DFT results

Crystal	Case	Theory	Remark	Bond-stretching force constant k between H and its nearest N neighbor [eV/Å²]	Bond-stretching force constant k between H and its nearest Al neighbor [eV/Å²]	k_stretch(H–Al) for the 2nd–4th closest Al atoms to H [eV/Å²]
wurtzite aluminum nitride	H in an interstitial position, charge +1	PBEsol	rough, as an atom is too loosely held to be harmonic	37.2	2.0	1.4